DFT results

The reaction C4H7O2* → C4H7O* + O* at a full inhibitor layer of butanoic acid (bound by nPrCOOH → C4H7O2* + ½ H2; 6.1 per nm²) on clean Cu(111) (slab cell with a surface area of 1.48 nm²) was studied in transition-state theory on r²SCAN+rVV10 (remark: this method missed its lab check on layers' densities and losses; with estimated vibrations), where its log10 A_fwd (pre-exponential in s⁻¹, T = 250 °C) equals 13.2 and its lg(k_forward/s⁻¹) at 250 °C equals -7.7.
Within transition-state theory on optB88-vdW//r²SCAN+rVV10, the reaction [C6H6N]* + Hf(MeCp)2Me2 → Me* + [C6H6N]Hf(MeCp)2Me* (Hf(MeCp)2Me2 = dimethylbis(methylcyclopentadienyl)hafnium) at a full inhibitor layer of aniline (bound by aniline → C6H6N* + ½ H2; 2.7 per nm²) on clean W(110) (10 Pa gas pressure, 1.48 nm² cell) (remark: not checked against measurements; with estimated vibrations) is found to have an Arrhenius Ea of the reaction from the adsorbed state at 250 °C of 0.91 eV, a log10 of the rate constant from the adsorbed state in s⁻¹ at 250 °C of 2.6, a base-10 logarithm of the reverse rate coefficient in s⁻¹ at 250 °C of 1.9 and a log10 of the one-way (forward) rate per site in s⁻¹ at 250 °C, with no reverse reaction of -2.9.
The reaction [C2H3O2]* + RuCpEt(CO)2 → [C2H3O2]Ru(C5H5)Et(CO)* + CO (RuCpEt(CO)2 = dicarbonyl(cyclopentadienyl)(ethyl)ruthenium) at a full inhibitor layer of acetic acid (bound by AcOH + OH* → C2H3O2* + H2O; 3.4 per nm²) on amorphous SiO2 with 4.1 OH/nm² (slab cell with a surface area of 1.45 nm²) was studied in ωB97M-V//r²SCAN+rVV10 (remark: not checked against measurements; an unconfirmed saddle; one patch of a glass that a learned potential made; the slab has a lower form), where its apparent activation energy relative to the separated reactants equals 1.68 eV and its activation barrier from the adsorbed state equals 2.47 eV.
MoCl5 adsorbed on a full inhibitor layer of 2,2,6,6-tetramethyl-3,5-heptanedione (enol) (bound by Hthd → C11H19O2* + ½ H2; 1.7 per nm²) on clean TiN(100) surface (slab cell with a surface area of 1.78 nm²) was studied in rev-vdW-DF2//r²SCAN+rVV10 (remark: not checked against measurements), where its adsorption energy of the intact molecule, negative when bound equals -4.66 eV.
The reaction Si-H* + Hf(MeCp)2Me(OMe) → Si-OMe* + HfH(MeCp)2Me (Hf(MeCp)2Me(OMe) = methoxo(methyl)bis(methylcyclopentadienyl)hafnium) on fully H-covered 4H-SiC(0001) with one adatom on each top Si site (10 Pa gas pressure, 0.98 nm² cell) was studied in transition-state theory on r²SCAN+rVV10 (remark: this method missed its lab check on sticking probabilities; a lower path may exist; on the hexagonally stacked one of this polytype's two terraces; with estimated vibrations), where its log10 of the frequency factor for reaction of the adsorbed molecule in s⁻¹ at 250 °C equals 8.9 and its log10 of the rate constant from the adsorbed state in s⁻¹ at 250 °C equals -16.4.
Within rev-vdW-DF2//r²SCAN+rVV10, the reaction [C4H9S]* + Y(MeCp)3 → MeCp* + [C4H9S]Y(MeCp)2 (Y(MeCp)3 = tris(methylcyclopentadienyl)yttrium) at a full inhibitor layer of butanethiol (bound by BuSH + OH* → C4H9S* + H2O; 3.3 per nm²) on amorphous HfO2 with 6.7 OH per nm² (1.19 nm² cell) (remark: not checked against measurements; in the adsorbed product the ligand only bridges to the surface; one patch of a glass that a learned potential made) is found to have a reaction energy with the products still adsorbed, referenced to the separated reactants of -0.10 eV.
The initial uptake of tris(acetylacetonato)ruthenium with no inhibitor on bare Ru(0001) vs. a-Ta2O5 (4.7 OH/nm²) (gas-phase precursor at a pressure of 10 Pa) was studied in transition-state theory on rev-vdW-DF2//r²SCAN+rVV10 (no better than guessing on published processes) (remark: this method missed its lab check on sticking probabilities; first steps on ideal surfaces, not a film's selectivity; one patch of a glass that a learned potential made; the limits are for a further step that takes 1 s or no time; the slab has a lower form; this approach missed its lab check on selectivity; uptake on Ru(0001) may be too high), where its lower bound on the orders of magnitude by which uptake is faster on Ru(0001) than on Ta2O5 at 150 °C equals 0.0 and its upper bound of log_10(r_Ru(0001)/r_Ta2O5), r = uptake rate, at 150 °C equals 8.6.
Tris(tert-butoxy)(hydroxy)silane adsorbed on a full inhibitor layer of aniline (bound by aniline → C6H6N* + ½ H2; 2.6 per nm²), less one molecule per cell, on clean Mo(110) (slab cell with a surface area of 1.54 nm²) was studied in r²SCAN+rVV10 (remark: not checked against measurements), where its adsorption energy of the intact molecule, negative when bound equals -1.45 eV.
Within transition-state theory on r²SCAN+rVV10, the reaction SiMe3(NMe2) → SiMe3* + NMe2* (SiMe3(NMe2) = (dimethylamino)trimethylsilane) on hydroxylated wurtzite ZnO(0001) (5.6 bridging OH/nm²) (10 Pa gas pressure, 1.08 nm² cell) (remark: this method missed its lab check on sticking probabilities; a lower path may exist; an unconfirmed saddle; includes a rearrangement of the surface; the polar slab has an unscreened field; the saddle may be that of another motion; with estimated vibrations) is found to have an Arrhenius Ea of the reaction from the adsorbed state at 250 °C of 0.67 eV, a log10 of the rate constant from the adsorbed state in s⁻¹ at 250 °C of 5.2 and a log10 of the one-way (forward) rate per site in s⁻¹ at 250 °C, with no reverse reaction of -0.9.
(cyclopentadienyl)tris(dimethylamido)hafnium adsorbed on Si(100)-(2×1), with one NH2 and one H on each dimer, and every NH2 on the same side of the row (1.18 nm² cell) was studied in HSE06-D3(BJ)//r²SCAN+rVV10 (remark: not checked against measurements), where its adsorption energy of the intact molecule, negative when bound equals -0.82 eV.
The reaction Ru(acac)3 → Ru(acac)2* + acac* (Ru(acac)3 = tris(acetylacetonato)ruthenium) at a full inhibitor layer of aniline (bound by aniline → C6H6N* + ½ H2; 1.9 per nm²) on clean Ru(0001) (slab cell with a surface area of 1.57 nm²) was studied in r²SCAN+rVV10 (remark: an unconfirmed saddle), where its reacting ruthenium–oxygen distance at the transition state, shortest of 3 equals 2.11 Å, its longest reacting Ru–O distance at the TS (of 3) equals 3.36 Å and its transition-state Ru–Ru distance between the reacting atoms equals 2.77 Å.
Within transition-state theory on ωB97M-V//r²SCAN+rVV10, the reaction Ru(tmm)(CO)3 → Ru(tmm)(CO)2* + CO (Ru(tmm)(CO)3 = tricarbonyl(trimethylenemethane)ruthenium) at a full inhibitor layer of octylphosphonic acid (bound by OctPO3H2 + NH2* → PC8H18O3* + NH3; 4.3 per nm²), less one molecule per cell, on NH2/NH-terminated amorphous Si3N4 (4.3 NH2/nm², 4.3 NH/nm²) (10 Pa gas pressure, 1.16 nm² cell) (remark: not checked against measurements; a lower path may exist; a structure isn't fully relaxed; energies may be too low, as the slab itself rearranged; from a constrained structure, not a true saddle; its edge-sharing tetrahedra may be unusually reactive; one patch of a glass that a learned potential made; the reference layer relaxed to a lower form; the slab has a lower form; with estimated vibrations) is found to have a log10 of the rate constant from the adsorbed state in s⁻¹ at 250 °C of -49.6.
Within rev-vdW-DF2//r²SCAN+rVV10, the reaction Ru(tmm)(CO)3 → Ru(tmm)(CO)2* + CO (Ru(tmm)(CO)3 = tricarbonyl(trimethylenemethane)ruthenium) on GaN(0001), with OH on three in four of the top Ga atoms and H2O on the rest (1.05 nm² cell) (remark: r2SCAN+rVV10 missed its lab check on barriers; the polar slab has an unscreened field; the slab has a lower form) is found to have an activation barrier from the adsorbed state of 1.72 eV and an apparent activation energy relative to the separated reactants of 1.30 eV.
Within transition-state theory on r²SCAN+rVV10, the reaction Ru(EtCp)2 → C14H17Ru* + H* (by C-H scission; Ru(EtCp)2 = bis(ethylcyclopentadienyl)ruthenium) on clean TiC(100) surface (10 Pa gas pressure, 1.21 nm² cell) (remark: this method missed its lab check on sticking probabilities; crowded by its periodic images; with estimated vibrations) is found to have a log10 of the frequency factor for reaction of the adsorbed molecule in s⁻¹ at 250 °C of 12.7 and a log10 of the rate constant from the adsorbed state in s⁻¹ at 250 °C of 4.2.
The reaction [C5H7O2]* + MoCl5 → Cl* + [C5H7O2]MoCl4* at a full inhibitor layer of acetylacetone (enol) (bound by Hacac + OH* → C5H7O2* + H2O; 2.5 per nm²) on disordered RuO2 on Ru(0001) with an OH density of 3.8 nm⁻² (ruthenium native-oxide model) (slab cell with a surface area of 1.57 nm²) was studied in rev-vdW-DF2//r²SCAN+rVV10 (remark: not checked against measurements; from a constrained structure, not a true saddle; its electronic state is in doubt; one patch of a glass that a learned potential made; the top may be a constrained point on the way into the layer), where its apparent activation energy relative to the separated reactants equals 0.56 eV and its activation barrier from the adsorbed state equals 2.13 eV.
Within transition-state theory on optB88-vdW//r²SCAN+rVV10, HfCl4 adsorbed on a full inhibitor layer of 3-hexyne (bound by hexyne + H* → C6H11*; 2.7 per nm²), less one molecule per cell, on amorphous WO3 with 4.1 OH/nm² (model of the native oxide on W) (10 Pa gas pressure, 1.46 nm² cell) (remark: not checked against measurements; one patch of a glass that a learned potential made; the adsorbed precursor has a lower state, perhaps behind a barrier; with estimated vibrations) is found to have a log₁₀ of the equilibrium fractional surface coverage of the undissociated molecule at 250 °C, reactions excluded of -2.9.